First-principles data

According to r2SCAN+rVV10 on rescaled PBEsol geometries, cleavage along a (0001) plane doped with Ti at Co sites in Co (space group P63/mmc) (4.78 Ti per nm² or 1 per 4 primitive cells of the plane, neutral cell, cut between atomic planes 1.98 Å apart) (remark: not checked against measurements) has a Griffith work of fracture after relaxation (both fracture surfaces together) of 4.96 J m-2.
According to PBEsol on rescaled r2SCAN geometries, cleavage along a (111) plane doped with In at Cu sites in Cu (space group Fm-3m) (4.52 In per nm² or 1 per 4 primitive cells of the plane, neutral cell, cut between atomic planes 2.06 Å apart) (remark: not checked against measurements) has a Griffith work of fracture after relaxation (both fracture surfaces together) of 2.36 J m-2.
At the PBEsol on rescaled r2SCAN geometries level, cleavage along a (111) plane doped with Ag at Al sites in Al (space group Fm-3m) (3.63 Ag per nm² or 1 per 4 primitive cells of the plane, neutral cell, cut between atomic planes 2.30 Å apart) (remark: not checked against measurements) shows a Griffith work of fracture after relaxation (both fracture surfaces together) of 1.84 J m-2.